With ωB97M-V/C-PCM//B3LYP-D4, we obtain for Si–Si bond rupture on H₂O attack in aqueous medium (silicon represented by the cluster SiH2F–SiH3) (3 additional explicit water molecules, pure water, associative mechanism) (remark: this method missed its lab check; in ωB97M-V/SMD it lies below a neighboring minimum, so is no barrier from that side) a Gibbs energy of the first transition state relative to the separated reactants (Si-O forms and 2 H transfers, 25 °C) of 70.6 kJ/mol.

With rev-vdW-DF2//r2SCAN+rVV10, we obtain for the reaction Mo(C6H6)2 → Mo(C6H6)* + C6H6 on amorphous Si3N4 with 4.3 NH2 and 4.3 NH per nm² (1.16 nm² cell) (remark: not checked against measurements; its edge-sharing tetrahedra may be unusually reactive; one patch of a glass that a learned potential made; the slab has a lower form) a desorption energy of the gaseous product of 0.45 eV.

With ωB97M-V without VV10//ωB97X-D3(BJ), we obtain for gaseous SiH3(NEt2) (name: (diethylamino)silane) a dipole moment of 1.21 D.

With r2SCAN, we obtain for wurtzite AlN co-doped with Ca (16.7% of cation sites) and Si (16.7% of cation sites) ((0001) film, biaxial strain ε = -2%, one Al32Ca8Si8N48 quasirandom cell, no domain walls) (remark: not checked against measurements) an elastic constant C11 of 337 GPa, an elastic constant C12 of 146 GPa, an elastic constant C13 of 99 GPa, an elastic constant C33 of 314 GPa and an elastic constant C44 of 85 GPa.

Calculations on a slab model of the orthorhombic Pca21 Hf0.5Zr0.5O2 (110) surface (free-standing, 8 cation layers) (polar axis along c, alternating Hf and Zr planes, 1 HCl adsorbed per 37 Å² surface cell on each side) with one-shot HSE06 on r2SCAN+rVV10 orbitals and geometries (remark: not checked against measurements; sensitive to the arrangement of H) yield a change in ionisation energy from the bare film (from the bulk band edge, mean of both faces) of 1.96 eV.

With HSE06 on r2SCAN+rVV10 geometries, we obtain for a vacancy of oxygen at the 180-degree domain wall on (100) in polar orthorhombic (Pca21) HfO2 (same tetragonal distortion in both domains, no polar-layer offset, q = 0, defect at nonpolar parent coordinates (0.25, 0.25, 0.25), 4-coordinate O site, 51 Å² of DW per defect) (remark: not checked against measurements; the fixed cell favours places midway through a step) a binding energy to the wall (positive if they attract) of 0.026 eV.

Calculations on L12 Pt3Sn (Pm-3m) (r2SCAN structure) with r2SCAN + SOC (remark: the lattice has imaginary phonons at 295 K in one or more functionals) yield a mean Fermi velocity of 2.51 ×10⁵ m/s.

Calculations on BaPt2Cd4 (P42/mnm, No. 136) (DFT-r2SCAN optimised crystal structure) with LAK + Boltzmann transport with a constant mean free path (remark: the same calculation in r2SCAN missed its lab check) yield an apparent carrier density from the size of the mean Hall coefficient at 295 K of 8.69 ×10²² cm⁻³ and a Hall mobility at 295 K per nm of mean free path of 0.401 cm²/(V s).